Calculated properties

ωB97M-V/SMD//B3LYP-D4 with no outer waters predicts that TeO(C3H3O4)2(OH)3⁻ (aq) (octahedral, singlet, ligand bound by 2 carboxyl O, protonated at carboxyl O ×2; ligand, in any protonation state: malonate) has a lowest Te–O(carboxyl) Wiberg bond index of 0.36, a highest Wiberg bond index for coordination of the ligand's carboxyl oxygen to tellurium of 0.39, a Te–oxo Wiberg bond index of 0.99, a lowest Te–OH Wiberg bond index of 0.60 and a largest Te–O(hydroxo) Wiberg bond index of 0.64.